According to one-shot HSE06 on r2SCAN+rVV10 orbitals and geometries, a free-standing (101)-oriented anatase TiO2 film (I41/amd, 4 cation layers thick) (2×1 cell, with 2 H2O taken up on each face per 39 Å² cell) (remark: not checked against measurements; these methods wrongly put other TiO2 phases below rutile) has an energy relative to the bulk rutile (P42/mnm) phase and free H2O at 0 K of -86.1 meV per cation and an energy of the crystal that it was cut from relative to the bulk rutile (P42/mnm) phase of -90.5 meV per cation.